{"formula": "EuB2C2", "sg": "#140", "xc": "PBE", "shear modulus of elasticity [GPa]": 105, "elastic modulus (E) [GPa]": 253}
{"formula": "AuSiAs", "sg": "#9", "xc": "r²SCAN+rVV10", "shear modulus of elasticity [GPa]": 46, "elastic modulus (E) [GPa]": 119}
{"formula": "ilmenite-type LiAsO3", "xc": "r²SCAN+rVV10", "shear modulus of elasticity [GPa]": 58, "elastic modulus (E) [GPa]": 148}
{"formula": "YNiBC", "sg": "P4/nmm", "xc": "r²SCAN", "shear modulus of elasticity [GPa]": 94, "elastic modulus (E) [GPa]": 238}
{"formula": "CaCo2As2", "sg": "#139", "xc": "r²SCAN", "shear modulus of elasticity [GPa]": 58, "elastic modulus (E) [GPa]": 144}
{"formula": "LaCuZnP2", "sg": "P3m1", "xc": "r²SCAN+rVV10", "shear modulus of elasticity [GPa]": 38, "elastic modulus (E) [GPa]": 101}
{"formula": "CoBe4B", "sg": "#216", "xc": "r²SCAN", "shear modulus of elasticity [GPa]": 123, "elastic modulus (E) [GPa]": 296}
{"formula": "ScS", "sg": "#194", "xc": "PBE", "shear modulus of elasticity [GPa]": 60, "elastic modulus (E) [GPa]": 149}
{"formula": "MnB2O4", "sg": "#60", "xc": "r²SCAN+U", "shear modulus of elasticity [GPa]": 32, "elastic modulus (E) [GPa]": 83}
{"formula": "Tl2HfS3", "sg": "#11", "xc": "r²SCAN", "shear modulus of elasticity [GPa]": 15, "elastic modulus (E) [GPa]": 39}
{"formula": "ThIrPtB", "sg": "#153", "xc": "r²SCAN", "shear modulus of elasticity [GPa]": 38, "elastic modulus (E) [GPa]": 105}
{"formula": "Na2Ti5O8N2", "sg": "Cm", "xc": "r²SCAN+rVV10", "shear modulus of elasticity [GPa]": 32, "elastic modulus (E) [GPa]": 84}
{"formula": "Ruddlesden-Popper Sr2TiO4", "xc": "r²SCAN", "shear modulus of elasticity [GPa]": 82, "elastic modulus (E) [GPa]": 207}
{"formula": "GdNi5", "sg": "#191", "xc": "r²SCAN", "shear modulus of elasticity [GPa]": 76, "elastic modulus (E) [GPa]": 198}
{"formula": "Lu3TlC", "sg": "#221", "xc": "r²SCAN", "shear modulus of elasticity [GPa]": 82, "elastic modulus (E) [GPa]": 191}
{"formula": "BaTaO2(OH)3", "sg": "#1", "xc": "r²SCAN+rVV10", "shear modulus of elasticity [GPa]": 47, "elastic modulus (E) [GPa]": 116}